Simulation summary

| Crystal | Space group | System | Method | Result |
|---|---|---|---|---|
| Ca2Zn7In intermetallic | C222, #21 | Cd-for-Zn substitution (site 3 of 5), 1 out of 21 | r2SCAN+D3(BJ) | DOS near EF (about ±0.4 eV) 0.395 states/eV per atom |
| Hf5MoRu4 intermetallic | P4/mmm, #123 | (110) surface, thickness t = 4.5 Å | HSE06 | theoretical bandgap energy 0.00 eV |